Simulation summary

Within AM05, Au3Ba6As2P in Immm, No. 71 (remark: doubtful: it includes the strain energy of another functional's geometry) is found to have a formation energy of -0.99 eV per atom.